Task: estimate the HSE06 hybrid DFT result for a Mn-for-B substitution in c-BN (charge -1, spin 5/2, about Td symmetry, nucleus: B with 4 N at 1.50 to 1.59 Å, 2.6 Å from the atom with the most spin, mean of 12 alike) (remark: in a test radical the isotropic part was over 25% off the all-electron value).
Answer: principal ¹¹B hyperfine coupling constant of smallest magnitude 0.83 MHz, boron-11 HFC principal value (second largest in magnitude) 1.08 MHz, ¹¹B hyperfine tensor eigenvalue of largest magnitude 4.75 MHz and part of the ¹¹B hyperfine constant a_iso due to core-electron spin polarization -0.03 MHz